[ωB97M-V/SMD//B3LYP-D4] the second transition state in the aqueous cleavage of the Si-N bond of Si(NH2)2(OH)-NHSiH3 (a cluster model of silicon nitride) by two HF, 3 further explicit waters, etchant at 1 mol/L, its parts already together, associative path; at this point: 3 H transfers: Si-N Wiberg bond order (bond to the leaving group) = 0.76, intrinsic atomic orbital charge on the central Si = 1.82 e, intrinsic atomic orbital charge on the leaving N = -1.19 e
[PBE0-D3(BJ)] gas-phase reaction WF6(NMe3) → WF6 + NMe3 (remark: this method missed its lab check): bond dissociation enthalpy at 298 K = 37.2 kJ/mol, reaction entropy at 298 K and 1 bar = 174 J/(mol K)
[LAK on r2SCAN geometries] amorphous indium gallium zinc oxide with an atomic ratio of In:Ga:Zn = 1:1:2, In atom (bonded to 5 O; 2.77 Å from the defect) at interstitial H (charge +1; as a hydroxyl; nearest metals Zn at 2.6 Å, In at 2.6 Å, In at 2.8 Å, Zn at 2.8 Å and Ga at 3.0 Å) (remark: such values missed their lab check, which had only other elements; a learned potential made the glass): quadrupole coupling C_Q of ¹¹⁵In = 136 MHz
[rev-vdW-DF2] SiO2(101) (α-cristobalite, 4.9 single silanols/nm²), band of the O-H stretch of weakly hydrogen-bonded OH bonded to Si (one mode per cell) at the reacting site before the step O-H* + Si(nPr)Cl3 → O-Si(nPr)Cl2* + HCl, 1.6 nm² cell: mean length of the stretching bonds = 0.981 Å
[ωB97M-V/C-PCM//B3LYP-D4] aqueous cleavage of the Ge-O bond of Ge(OH)3-OSiH3 (a cluster model of SiGe's oxide) by H2O2 (keeping its O-O bond), 3 further explicit waters, etchant at 1 mol/L, associative path (remark: this method missed its lab check): Gibbs energy of the reactant complex relative to the separated reactants (25 °C) = 20.5 kJ/mol, Gibbs energy of the first transition state relative to the separated reactants (Ge-O forms and H transfer, 25 °C) = 49.4 kJ/mol, Gibbs energy of the intermediate relative to the separated reactants (adduct, 25 °C) = 45.8 kJ/mol, Gibbs energy of the second transition state relative to the separated reactants (Ge-O breaks and H transfer, 25 °C) = 74.4 kJ/mol, Gibbs energy of the product complex relative to the separated reactants (25 °C) = 42.2 kJ/mol
[r²SCAN] non-crystalline In-Ga oxide of metal composition In:Ga = 2:1, O atom (bonded to 3 In and 1 Ga; 2.79 Å from the defect) at interstitial H (charge -1; as a hydroxyl; nearest metals Ga at 2.4 Å, In at 2.6 Å, In at 2.6 Å, Ga at 2.8 Å and In at 2.9 Å) (remark: not checked against measurements; a learned potential made the glass; metals trap two of the electrons, and in HSE06 such forms are almost never as stable as charge +1; without the cell's charged background, about 0.2 eV higher per unit of positive charge; with the core hole its sign may differ): initial-state O 1s binding-energy shift (relative to its element's mean in the defect-free film) = 0.63 eV, initial-state O 1s binding-energy shift (relative to the same atom without the defect) = 0.08 eV
[LAK on r2SCAN geometries] amorphous indium gallium zinc oxide with an atomic ratio of In:Ga:Zn = 1:1:4, Zn atom (bonded to 4 O; 2.73 Å from the defect) at interstitial H (charge -1; as a hydroxyl; nearest metals Zn at 2.2 Å, Zn at 2.3 Å, In at 2.5 Å, Zn at 2.7 Å and Zn at 2.9 Å) (remark: such values missed their lab check; a learned potential made the glass; metals trap two of the electrons, and in HSE06 such forms are almost never as stable as charge +1; includes a lasting rearrangement of the glass): quadrupole coupling C_Q of ⁶⁷Zn = 27.6 MHz
[transition-state theory on optB88-vdW//r2SCAN+rVV10] a-Al2O3 (7.2 OH/nm²), reaction O-H* + MoCp2H2 → O-MoH2(C5H5)* + CpH (MoCp2H2 = bis(cyclopentadienyl)dihydridomolybdenum) at a full inhibitor layer of acetylacetone (enol) (bound by Hacac + OH* → C5H7O2* + H2O; 3.6 per nm²), less one molecule per cell,, 1.11 nm² cell, gas at 10 Pa (remark: not checked against measurements; an unconfirmed saddle; one patch of a glass that a learned potential made; the separated products may be too high; the slab has a lower form; with estimated vibrations): log10 of the net rate per site in s⁻¹, ignoring competing reactions (150 °C) = -20.2, log10 of the net rate per site in s⁻¹, ignoring competing reactions (250 °C) = -16.5, log10 of the net rate per site in s⁻¹, ignoring competing reactions (350 °C) = -13.9
[GGA-PBEsol] cubic iridium (Ir) in No. 225, tin replacing iridium at the pure edge (1/2)⟨110⟩ dislocation, Burgers vector 1/2⟨110⟩, line along ⟨112⟩, glide plane (111), one defect per 9.4 Å of line: distance from Sn to its nearest atom (at the core) = 2.61 Å, Löwdin charge of Sn (at the core) = -0.27 e, distance of its best site from the core's centre = 2.2 Å, excess Voronoi volume of its best site in the clean core = 6.9 %
[B2GP-PLYP-D3(BJ)//ωB97X-D3(BJ)] gaseous CH3CHFCH3, name: 2-fluoropropane: vertical ionization energy = 11.91 eV, adiabatic ionization energy = 10.81 eV
[r2SCAN+rVV10] tetragonal Hf0.25Zr0.75O2:Ge (P42/nmc, Ge at 3.12% of cations), stress-free, one quasi-random Zr24Hf7GeO64 cell (remark: not checked against measurements): shortest edge of the pseudocubic cell = 5.068 Å, middle edge of the pseudocubic cell = 5.069 Å, longest edge of the pseudocubic cell = 5.193 Å
[HSE06 on r2SCAN+rVV10 geometries] rock salt Al0.75Sc0.25N with Ge on 12.5% of the cation sites and compensating vacancies on 4.17% of the cation sites, stress-free, one quasi-random Al28Sc12Ge6N48 cell (remark: this method missed its lab check): calculated band gap (counting any defect levels) = 3.1 eV
[ωB97X-D3(BJ)] gaseous AlFI2⁻, doublet, anion of: fluorodiiodoaluminium: Al-F distance = 1.693 Å, Al-I distance (center to ligand) = 2.588 Å, F-Al-I angle = 107 degrees, I-Al-I angle = 108 degrees
[HSE06-D3(BJ)//r2SCAN+rVV10] bare MgO(100) surface, ligand transfer O* + SOCl2 → O-SOCl* + Cl*, which hands Cl to a top Mg atom (originally bonded to 5 O), 1.41 nm² cell (remark: not checked against measurements; a lower path may exist; its electronic state is in doubt; the ligand ends on another atom; the saddle may be that of another motion): activation barrier (from the adsorbed state) = 0.83 eV, transition-state energy (relative to the separated reactants) = 0.24 eV, reverse barrier (from the adsorbed state) = 2.35 eV, overall barrier (largest rise from any state to a later one) = 0.83 eV
[r2SCAN on HSE06 geometries] beta-Si3N4 in P63/m, Mg on Si's site next to a vacancy of N, charge -2, spin 1/2, on the N site with 3 Si at a mean 1.73 Å, about Cs symmetry, nucleus: N with 3 Si at 1.72 to 1.78 Å, 4.5 Å from the atom with the most spin (remark: in a test radical the isotropic part was over 25% off the all-electron value): isotropic ¹⁴N hyperfine coupling a = 39.6 MHz, axial ¹⁴N hyperfine coupling b (A∥ = a + 2b) = 4.07 MHz
[LDA on r2SCAN+rVV10 geometries] a free-standing (112) film of 8 cation layers cut from tetragonal (P42/nmc) HfO2, indexed on a 3.6 × 3.6 × 5.2 Å cell, with 1 H2O taken up on each face per 36 Å² cell (remark: not checked against measurements): energy of the crystal that it was cut from relative to the bulk monoclinic (P21/c) phase = 114.6 meV per cation
[PBEsol ΔSCF on r2SCAN+rVV10 geometries] pristine (010) facet of Pnma NiSi (smallest lattice constant b), Si atom (bonded to 3 H and N, and to 2 Ni of the surface) of intact adsorbed trisilylamine, coverage 0.89 per nm² (remark: not checked against measurements; the thin slab distorts; the surface is metastable, as it has a lower form; partly dissociated, with a bond stretched by over 18%; at best metastable, as a reacted form is lower): core-level Si 2p3/2 binding-energy shift (relative to Si bonded to 3 H and N in gaseous SiH3(NSi2H6), after adding the adsorbate-free surface's work function) = -1.30 eV
[DD-r2SCAN] diamond (C), substitutional Mn impurity, ground-state structure at each charge state q: lowest principal value of the elastic dipole (positive if it expands the crystal) (charge 0) = 24.0 eV, middle principal value of the elastic dipole (positive if it expands the crystal) (charge 0) = 24.0 eV, highest principal value of the elastic dipole (positive if it expands the crystal) (charge 0) = 29.3 eV
[transition-state theory with Eckart tunneling on r2SCAN-D4//ωB97X-D3(BJ) (ωB97X-V for some structures)] the gas-phase reaction MoO2Br2 + SiH(NH2)3 → MoH(O)2Br + SiBr(NH2)3, second reactant: a molecular model of a hydride on nitride; surface modeled: silicon nitride (remark: not checked against measurements; another of the model's groups binds in the highest saddle, which may lie too low): log10 of the rate constant in cm³ molecule⁻¹ s⁻¹ (100 °C, high-pressure limit) = -20.0, log10 of the rate constant in cm³ molecule⁻¹ s⁻¹ (200 °C, high-pressure limit) = -19.2, log10 of the rate constant in cm³ molecule⁻¹ s⁻¹ (300 °C, high-pressure limit) = -18.7, log10 of the rate constant in cm³ molecule⁻¹ s⁻¹ (400 °C, high-pressure limit) = -18.4
[ωB97M-V//ωB97X-D3(BJ)] gas-phase dissociation CH2FCF3⁻ (much stretched) → CF3CHF⁻ + H, parent molecule: 1,1,1,2-tetrafluoroethane (remark: not checked against measurements; the ion is at best metastable): dissociation energy at 0 K = 2.21 eV
[r2SCAN+rVV10] perovskite SrTiO3 with 4 Ba for Sr in 8 formula units, one quasi-random cell, (111) film at +2% biaxial strain, space group Cc, pseudocubic axes a ≤ b ≤ c (remark: not checked against measurements; for one orientation of the dopants; omits the quantum motion that keeps real SrTiO3 non-polar; includes local shifts around the defects): mean polar displacement of Ti along a = 0.117 Å, mean polar displacement of Ti along b = 0.107 Å, mean polar displacement of Ti along c = 0.107 Å
[r2SCAN+rVV10] 180° DW on (21-30) in wurtzite-type BeO, an IDB* with a kink every 2½ cells, whose step moves those kinks, at +4% biaxial strain across the polar axis (remark: not checked against measurements; small changes of the gap are unreliable): calculated band gap (of a single domain, on the supercell's k-mesh) = 7.7 eV, calculated band gap (with the walls, on the supercell's k-mesh) = 7.6 eV, valence band edge relative to a single domain's = 0.05 eV, conduction band edge relative to a single domain's = -0.03 eV
[PBE0-D3(BJ)/SMD//B3LYP-D4 with 12 explicit outer waters] [Co(H2O)6]²⁺ + C4H2O4²⁻ = [Co(C4H2O4)(H2O)5] + H2O (aqueous), ligand, in any protonation state: maleate (remark: the same calculation in ωB97M-V/SMD missed its lab check; the method's mean absolute error on like measurements is 2.2 log units): log10 of the binding constant at 25 °C = 6.3
[HSE06 on r2SCAN geometries] InGaZnO4 (amorphous, quench rate = 3 K/ps), In atom (bonded to 5 O; 3.30 Å from the defect) at interstitial H (charge +1; as a hydroxyl; nearest metals Ga at 2.5 Å, Zn at 2.7 Å, Zn at 2.7 Å, In at 2.8 Å and Zn at 2.8 Å) (remark: such values missed their lab check, which had only other elements; a learned potential made the glass): quadrupole coupling C_Q of ¹¹⁵In = 147 MHz
[DFT-LDA] layered hexagonal (held flat) GaN with Mg on 16.7% of the cation sites and Nb on 8.33% of the cation sites, stress-free, one quasi-random Ga36Mg8Nb4N48 cell (remark: not checked against measurements): lattice constant a = 3.358 Å, lattice constant c = 4.523 Å
[transition-state theory on rev-vdW-DF2//r2SCAN+rVV10 (no better than guessing on published processes)] Si(100)-(2×1), with one H on each dimer atom versus amorphous SiO2 with 4.1 OH per nm², initial uptake of HfCl4 after the inhibitor (dimethylamino)trimethylsilane (100 Pa; a layer with a one-molecule gap in each cell wherever it stays), precursor at 10 Pa (remark: this method missed its lab check on sticking probabilities; first steps on ideal surfaces, not a film's selectivity; one patch of a glass that a learned potential made; the limits are for a further step that takes 1 s or no time; the slab has a lower form; this approach missed its lab check on selectivity; uptake on SiO2 may be too high): lower limit of log10 of the uptake rate on H-terminated Si over that on SiO2 (150 °C) = -16.6, lower limit of log10 of the uptake rate on H-terminated Si over that on SiO2 (250 °C) = -13.4, upper limit of log10 of the uptake rate on H-terminated Si over that on SiO2 (150 °C) = -10.4, upper limit of log10 of the uptake rate on H-terminated Si over that on SiO2 (250 °C) = -8.4
[r2SCAN-D4//PBE0-D3(BJ)] gaseous WCl2 (remark: a ground state's spin is unsure): energy of the triplet relative to the quintet = 54.6 kJ/mol, energy of the broken-symmetry singlet relative to the quintet = 48.7 kJ/mol
[r2SCAN + T-matrix and Boltzmann transport] germanium (Ge), B_i defect, charge +1, no free-carrier scattering, 1e20 defects/cm³ (remark: this method missed its lab check on dopants that give free carriers): mean phonon-defect scattering rate from the force-constant change alone (0.5 THz) = 0.0047 ns⁻¹, mean phonon-defect scattering rate from the force-constant change alone (1 THz) = 0.13 ns⁻¹, mean phonon-defect scattering rate from the force-constant change alone (1.5 THz) = 1.8 ns⁻¹, mean phonon-defect scattering rate from the force-constant change alone (2 THz) = 43 ns⁻¹, mean phonon-defect scattering rate from the force-constant change alone (3 THz) = 100 ns⁻¹, mean phonon-defect scattering rate from the force-constant change alone (4 THz) = 92 ns⁻¹
[transition-state theory on HSE06-D3(BJ)//r2SCAN+rVV10] hydroxylated m-ZrO2(-111) surface (4.5 bridging OH/nm²), reaction HfCp2Me2 → Hf(C5H5)2Me* + Me* (HfCp2Me2 = bis(cyclopentadienyl)dimethylhafnium), 1.33 nm² cell, gas at 10 Pa (remark: r2SCAN+rVV10 missed its lab check on sticking probabilities; a lower path may exist; includes a rearrangement of the surface; with estimated vibrations): log10 of the rate constant of the reaction from the adsorbed state in s⁻¹ (250 °C) = 6.5
[DFT-LDA] polar orthorhombic (Pca21) HfO2 with Sr on 3.12% of the cation sites and compensating vacancies on 1.56% of the O sites, (111) film at +3% biaxial strain, one quasi-random Hf31SrO63 cell, single domain, axis 1 the long one and 3 along the polarization as counted from fluorite (remark: not checked against measurements; functionals disagree widely): piezoelectric constant d33,f of a clamped film (along its normal) = 4.31 pm/V
[ωB97X-D3(BJ)] gaseous AsHMe⁺, singlet, cation of: hydrido(methyl)arsenic: As-H distance (center to ligand) = 1.523 Å, As-C distance = 1.892 Å, C-As-H angle = 95 degrees
[r2SCAN+rVV10] tricarbonyl(2,3-dimethylbutadiene)ruthenium adsorbed on bare RuO2(110), coverage 0.85 per nm², intact (remark: this method missed its lab check; the slab's magnetism is unchecked; the slab's magnetism is probably much exaggerated): adsorption energy (negative if bound) = -2.54 eV